First-principles data

Ta4Rh (I4/m) was studied in HSEsol, where its density of states within about 0.2 eV of the Fermi level equals 0.506 states/eV per atom.
Within HSE06, Sn3Se2Te4 (#187) (using the Mo3Se2Te4 cell parameters) is found to have a density of states within about 0.2 eV of the Fermi level of 0.509 states/eV per atom.
Within PBEsol, C40 NbSi2 (#180) (ε_biax = -1.5% in the (10-10) plane) is found to have a density of states within about 0.2 eV of the Fermi level of 0.370 states/eV per atom, an energy relative to the unstrained cell of 10.31 meV/atom and a mean in-plane stress, positive in tension of -7.589 GPa.
Within PBEsol, MnFe6Pd intermetallic (#25) is found to have a density of states within about 0.2 eV of the Fermi level of 1.141 states/eV per atom, a spin polarisation near the Fermi level of 9.10 % and a largest spin moment on one atom of 2.713 μB.
Within optB88-vdW, NbWPtCu intermetallic (#25) (under 8 GPa pressure) is found to have a density of states within about 0.2 eV of the Fermi level of 0.676 states/eV per atom and a mean Fermi velocity of 4.010 10⁵ m/s.
Mn2B (I4/mcm) (+3% biaxial strain in the (001) plane, other dimensions held) was studied in LDA, where its density of states within about 0.2 eV of the Fermi level equals 0.844 states/eV per atom.
Within r2SCAN, Ta3Nb2Rh intermetallic (#123) (+1.5% (001) biaxial strain, out-of-plane dimension fixed) is found to have a density of states within about 0.2 eV of the Fermi level of 0.819 states/eV per atom, an energy relative to the unstrained cell of 10.68 meV/atom and a mean in-plane stress, positive in tension of 6.735 GPa.
Cu5Zn2Ga (I4/mmm) (+2.4% uniaxial strain along [110]) was studied in r2SCAN, where its density of states within about 0.2 eV of the Fermi level equals 0.262 states/eV per atom, its energy relative to the unstrained cell equals 0.148 meV/atom and its uniaxial stress, positive in tension equals 0.564 GPa.
the manganese iron silicide MnFe3Si4 (#146) was studied in v2-sregTM, where its density of states within about 0.2 eV of the Fermi level equals 0.497 states/eV per atom, its spin polarisation near the Fermi level equals -62.98 % and its largest spin moment on one atom equals 0.842 μB.
Within OFR2, NbMoCu3Al3 intermetallic (#25) (under uniaxial strain of +2.4% in the [001] direction) is found to have a density of states within about 0.2 eV of the Fermi level of 0.585 states/eV per atom.
Within r2SCAN, AlB2-type TaB2 (under uniaxial strain of +1.2% in the [11-20] direction) is found to have a density of states within about 0.2 eV of the Fermi level of 0.323 states/eV per atom, a mean Fermi velocity of 8.969 10⁵ m/s, an energy relative to the unstrained cell of 2.090 meV/atom and a uniaxial stress, positive in tension of 5.883 GPa.
Within WC, La2Cu2Au3 intermetallic (#12) (under 2 GPa pressure) is found to have a density of states within about 0.2 eV of the Fermi level of 0.595 states/eV per atom.
Within WC, the niobium carbide Nb3C2 (#127) is found to have a density of states within about 0.2 eV of the Fermi level of 0.457 states/eV per atom.
Within PBEsol, the scandium indium germanide Sc4In3Ge (#25) is found to have a density of states within about 0.2 eV of the Fermi level of 0.880 states/eV per atom.
the calcium zinc oxide Ca3ZnO (#221) (+2% (110) biaxial strain, out-of-plane dimension fixed) was studied in LDA, where its density of states within about 0.2 eV of the Fermi level equals 0.718 states/eV per atom, its energy relative to the unstrained cell equals 6.493 meV/atom and its mean in-plane stress, positive in tension equals 2.535 GPa.
InMoIr2 intermetallic (#123) was studied in optB88-vdW, where its density of states within about 0.2 eV of the Fermi level equals 0.492 states/eV per atom and its mean Fermi velocity equals 6.228 10⁵ m/s.